Computed values

Formula, Symmetry, Case, Theory, Remark, Result
GaAl2BN4, P3m1, -, r²SCAN, -, hole mass (harmonic mean over directions) 0.663 m_e
ordered Hg0.25Zn0.75S, "P3m1, trigonal", shear strain of +3.38% between the [1-100] and [11-20] directions, r²SCAN, -, hole mass (harmonic mean over directions) 0.593 m_e; energy relative to the unstrained cell 2.005 meV/atom; shear stress 0.897 GPa
ordered GaSe0.625S0.375, "P3m1, trigonal", -, PBE+D3(BJ), -, hole mass (harmonic mean over directions) 0.294 m_e
Ga2AlBN4, "Cm, monoclinic", -, AM05, -, hole mass (harmonic mean over directions) 0.719 m_e
InGaAlN3, "Cm, monoclinic", -, DFT-LDA, -, hole mass (harmonic mean over directions) 0.450 m_e
2H delafossite copper indium oxide, -, -, DFT-LDA, -, hole mass (harmonic mean over directions) 2.612 m_e
PbHgS2, "P-4m2, tetragonal", -, GGA-PBEsol, doubtful, hole mass (harmonic mean over directions) 0.971 m_e
MgCdHgTe3, P3m1, -, PBEsol+D3(BJ), -, hole mass (harmonic mean over directions) 0.108 m_e; shear modulus (Hill average) 12.56 GPa; Young's modulus (Hill average) 34.42 GPa; elastic constant C11 66.46 GPa; elastic constant C12 36.79 GPa
SrYZnTaO6, F-43m, -, r²SCAN, doubtful, hole mass (harmonic mean over directions) 0.707 m_e
ordered Ga0.5Al0.5Sb0.25As0.75, "R3m, rhombohedral", -, GGA-PBEsol, -, hole mass (harmonic mean over directions) 0.093 m_e
Mg2AlTaO6, "Fm-3m, cubic", -, GGA-PBEsol, doubtful, hole mass (harmonic mean over directions) 1.390 m_e
anti-K2NiF4-type Sr4Sb2O, -, -, r²SCAN, -, hole mass (harmonic mean over directions) 0.316 m_e
PbCdTe2, "P3m1, trigonal", P = 2 GPa, GGA-PBE, doubtful, hole mass (harmonic mean over directions) 0.454 m_e
MgScS2I, "I-4m2, tetragonal", -, GGA-PBE, -, hole mass (harmonic mean over directions) 1.022 m_e; shear modulus (Hill average) 11.78 GPa; Young's modulus (Hill average) 32.71 GPa; elastic constant C11 53.58 GPa; elastic constant C12 45.69 GPa
Li2TaNbO6, R-3, -1% biaxial strain in the (0001) plane, mBJ, -, hole mass (harmonic mean over directions) 2.286 m_e
ordered Ga0.25Al0.75N, "P-4m2, tetragonal", -, r²SCAN, doubtful, hole mass (harmonic mean over directions) 0.673 m_e
WSSe, Cm, +1.6% biaxial strain in the (100) plane, DFT-LDA, -, hole mass (harmonic mean over directions) 0.653 m_e
Ca4GeN4, "P2_1/c, monoclinic", "+3% equibiaxial strain in (010), other strain components zero", GGA-PBEsol, doubtful, hole mass (harmonic mean over directions) 1.044 m_e
lithium orthotitanate (Li4TiO4), "Cmcm, orthorhombic", +0.5% uniaxial deformation along [001], GGA-PBE, doubtful, hole mass (harmonic mean over directions) 2.047 m_e
ordered Ga0.5Al0.5BN2, "P-6m2, hexagonal", P = 4 GPa, DFT-LDA, -, hole mass (harmonic mean over directions) 0.548 m_e
SbFeO3, "R3m, rhombohedral", -, r²SCAN, -, hole mass (harmonic mean over directions) 1.415 m_e; largest spin moment on one atom 3.974 μB
KLaSn2O6, "P4/mmm, tetragonal", -, PBE+D3(BJ), doubtful, hole mass (harmonic mean over directions) 2.136 m_e
CuIO3, "P6_3, hexagonal", -, GGA-PBE, doubtful, hole mass (harmonic mean over directions) 2.220 m_e
TiSiC2, Cm, -, r²SCAN, -, hole mass (harmonic mean over directions) 0.875 m_e
cubic Ca3PCl3, -, -, GGA-PBE, -, hole mass (harmonic mean over directions) 0.428 m_e
hafnium silicate (HfSiO4), "P-6m2, hexagonal", -, LAK, doubtful, hole mass (harmonic mean over directions) 2.122 m_e
Pb3ZrTi2O9, "Pmm2, orthorhombic", +3% (010) biaxial strain, DFT-LDA, -, "hole mass (harmonic mean over directions) 0.485 m_e; energy relative to the unstrained cell 12.56 meV/atom; mean in-plane stress, positive in tension 5.127 GPa"
ordered InGa0.5Al0.5S3, "Cm, monoclinic", -, GGA-PBE, -, hole mass (harmonic mean over directions) 1.062 m_e
sodium bromide (NaBr), "Pm-3m, cubic", same cell size and shape as NaCl, DFT-LDA, -, hole mass (harmonic mean over directions) 0.693 m_e
lithium thioindate (LiInS2), "I-42d, tetragonal", same cell size and shape as LiInSe2, r²SCAN, -, hole mass (harmonic mean over directions) 0.728 m_e
ZrSi2O6, "C222, orthorhombic", +2.4% (001) biaxial strain, r²SCAN, doubtful, hole mass (harmonic mean over directions) 1.993 m_e
BiNbC2, R3m, -, r2SCAN+rVV10, doubtful, hole mass (harmonic mean over directions) 0.504 m_e